Simulation summary

formula; space group; case; method; remark; electron effective mass [m0]; experimental value
GeSb2Se2Te2; -; sheet, both in-plane lattice constants changed by +0.75%; RPBE; -; 0.13; -
TlCl; F-43m; -; revPBE; -; 0.74; TlCl (Pm-3m): electron mass = 0.56 m_e (polaron mass, cyclotron resonance)
monoclinic CaMgCl4; C2/m; -; PBE+D3; -; 0.45; -
n = 2 Ruddlesden–Popper Sr3Ti2O7; -; uniaxial [110] strain of -2.4%; optB88-vdW; -; 0.62; -
trigonal ScGe2SbTe5; P3m1; (0001) biaxial strain, ε_∥ = +1.5%, ε_⊥ = 0; r2SCAN; -; 0.41; -
spinel MgRh2O4; Fd-3m; -; PBEsol; -; 0.57; -
monoclinic CSiO4; P2_1; -; PBEsol; -; 0.59; -
orthorhombic Pb4SSeTe2; Pmm2; +0.8% (001) biaxial strain; r2SCAN; doubtful: the result may have an error that comes from the set-up or the analysis; 0.19; -